DFT results

A free-standing (100) slab, 0.75 nm thick, of ruthenium aluminide (space group Pm-3m) (5 atomic layers, both faces Al-terminated, 300 K, current along [011]) was studied in DFT (r2SCAN) (remark: not checked against measurements), where its ballistic conductance per width (Fermi level shifted by -0.2 eV) equals 5.61 G₀/nm, its ballistic conductance per width (Fermi level shifted by -0.1 eV) equals 4.89 G₀/nm, its ballistic conductance per width (Fermi level shifted by +0.1 eV) equals 4.33 G₀/nm and its ballistic conductance per width (Fermi level shifted by +0.2 eV) equals 4.13 G₀/nm.